How well do first-principles methods describe TiO2(B)?

Band gap
- calculated, vdW-DF-cx: 2.79 eV
- calculated, r2SCAN0: 5.58 eV
- calculated, revPBE: 2.72 eV
- calculated, HISS: 5.14 eV
- calculated, HSE06: 4.38 eV
- calculated, r2SCAN+rVV10: 3.21 eV
- calculated, PBEsol+DMFT: 4.23 eV
- calculated, PBE0: 5.03 eV
- calculated, mBJ: 3.73 eV
- calculated, PBEsol: 2.77 eV
- calculated, GW (G₀W₀@r2SCAN): 4.55 eV
- calculated, LDA: 2.78 eV
- calculated, r2SCAN: 3.20 eV
- calculated, GW (G₀W₀@PBE): 4.41 eV
- lab: 3.0 eV (TiO2 (B), n-type)

Density
- calculated, r2SCANh: 3.75 g/cm³
- calculated, PBEsol: 3.737 g/cm³
- calculated, HSE06: 3.75 g/cm³
- calculated, r2SCAN+U: 3.7 g/cm³
- calculated, r2SCAN+rVV10: 3.74 g/cm³
- calculated, vdW-DF3-opt2: 3.7 g/cm³
- calculated, r2SCAN+U+rVV10: 3.72 g/cm³
- calculated, PBE: 3.629 g/cm³
- calculated, LDA: 3.828 g/cm³
- calculated, r2SCAN: 3.72 g/cm³
- lab: 3.73 g/cm³ (TiO2(B), monoclinic)